Simulation summary

According to r²SCAN+rVV10 and r²SCAN, 6H-CdI2 (P3m1) has a largest longitudinal e of 0.02 C/m², a largest longitudinal d of 1.5 pC/N, a largest shear d of 3.9 pC/N, a size of hydrostatic d of 0.2 pC/N, a largest longitudinal g of 19.1 mV m/N and a largest thickness coupling k2 of 0.0 %.
At the r2SCAN meta-GGA level, ZnZrNb2O8 (P2, No. 3) shows a largest longitudinal e of 1.89 C/m², a largest longitudinal d of 24.9 pC/N, a largest shear d of 57.4 pC/N, a size of hydrostatic d of 4.1 pC/N, a largest longitudinal g of 70.2 mV m/N and a largest thickness coupling k2 of 5.3 %.
According to r2SCAN meta-GGA, RhSi2O(PO4)3 (P321) has a largest longitudinal e of 0.02 C/m², a largest longitudinal d of 0.3 pC/N, a largest shear d of 0.6 pC/N, a size of hydrostatic d of 0.0 pC/N, a largest longitudinal g of 5.8 mV m/N and a largest thickness coupling k2 of 0.0 %.
According to r2SCAN meta-GGA, GaAl(PO4)2 (C2, No. 5) has a largest longitudinal e of 0.27 C/m², a largest longitudinal d of 3.7 pC/N, a largest shear d of 6.8 pC/N, a size of hydrostatic d of 0.8 pC/N, a largest longitudinal g of 92.3 mV m/N and a largest thickness coupling k2 of 3.9 %.
At the r²SCAN+rVV10 and r²SCAN level, Au3TaTe4 (P-43m) shows a largest longitudinal e of 0.18 C/m², a largest longitudinal d of 5.3 pC/N, a largest shear d of 9.2 pC/N, a size of hydrostatic d of 0.0 pC/N, a largest longitudinal g of 55.6 mV m/N and a largest thickness coupling k2 of 0.6 %.
At the r²SCAN+rVV10 and r²SCAN level, ordered Hg0.5Zn0.5Se (P-4m2, No. 115) shows a largest longitudinal e of 0.47 C/m², a largest longitudinal d of 9.2 pC/N, a largest shear d of 20.5 pC/N, a size of hydrostatic d of 0.0 pC/N, a largest longitudinal g of 57.5 mV m/N and a largest clamped film e31f of 0.55 C/m².
According to r2SCAN meta-GGA, Cu2CdSiSe2S2 (C2, No. 5) has a largest longitudinal e of 0.25 C/m², a largest longitudinal d of 3.1 pC/N, a largest shear d of 6.7 pC/N, a size of hydrostatic d of 0.3 pC/N, a largest longitudinal g of 33.7 mV m/N and a largest thickness coupling k2 of 0.5 %.
At the r²SCAN+rVV10 and r²SCAN level, CaGeTe2 (Pm, No. 6) shows a largest longitudinal e of 1.17 C/m², a largest longitudinal d of 24.8 pC/N, a largest shear d of 63.2 pC/N, a size of hydrostatic d of 9.9 pC/N, a largest longitudinal g of 87.1 mV m/N and a largest thickness coupling k2 of 6.7 %.
According to r2SCAN meta-GGA, SrCaZnAsP (Cmc21) has a largest longitudinal e of 1.10 C/m², a largest longitudinal d of 24.8 pC/N, a largest shear d of 33.7 pC/N, a size of hydrostatic d of 7.5 pC/N, a largest longitudinal g of 130 mV m/N and a largest thickness coupling k2 of 10.5 %.
According to r2SCAN meta-GGA, Zn3CrN4 (Pmn21) has a largest longitudinal e of 0.69 C/m², a largest longitudinal d of 3.7 pC/N, a largest shear d of 7.1 pC/N, a size of hydrostatic d of 0.4 pC/N, a largest longitudinal g of 22.0 mV m/N and a largest thickness coupling k2 of 0.9 %.
According to r²SCAN+rVV10 and r²SCAN, K3AsS3 (P213) has a largest longitudinal e of 0.01 C/m², a largest longitudinal d of 0.7 pC/N, a largest shear d of 1.3 pC/N, a size of hydrostatic d of 0.0 pC/N, a largest longitudinal g of 10.5 mV m/N and a largest thickness coupling k2 of 0.0 %.
At the r2SCAN meta-GGA level, ordered Ga0.25Al0.75N (Pmn2_1, No. 31) shows a largest longitudinal e of 1.23 C/m², a largest longitudinal d of 4.0 pC/N, a largest shear d of 5.0 pC/N, a size of hydrostatic d of 0.5 pC/N, a largest longitudinal g of 44.4 mV m/N and a largest thickness coupling k2 of 4.4 %.
According to r²SCAN+U and HSE06, MnTiSnO6 (P4_2nm, No. 102) has a largest longitudinal e of 0.17 C/m², a largest longitudinal d of 0.6 pC/N, a largest shear d of 1.3 pC/N, a size of hydrostatic d of 0.4 pC/N, a largest longitudinal g of 2.7 mV m/N and a largest thickness coupling k2 of 0.0 %.
At the r²SCAN+rVV10 and r²SCAN level, ordered Mg0.5Cd0.5Te (Pmc2_1, No. 26) shows a largest longitudinal e of 0.17 C/m², a largest longitudinal d of 4.8 pC/N, a largest shear d of 9.3 pC/N, a size of hydrostatic d of 0.6 pC/N, a largest longitudinal g of 60.0 mV m/N and a largest thickness coupling k2 of 0.6 %.
According to r2SCAN meta-GGA, RbLiCrO4 (P63) has a largest longitudinal e of 0.23 C/m², a largest longitudinal d of 6.3 pC/N, a largest shear d of 9.2 pC/N, a size of hydrostatic d of 2.6 pC/N, a largest longitudinal g of 117 mV m/N and a largest thickness coupling k2 of 1.5 %.
According to r²SCAN+U and HSE06, VOF (P21) has a largest longitudinal e of 0.61 C/m², a largest longitudinal d of 4.4 pC/N, a largest shear d of 11.4 pC/N, a size of hydrostatic d of 0.1 pC/N, a largest longitudinal g of 36.0 mV m/N and a largest thickness coupling k2 of 1.0 %.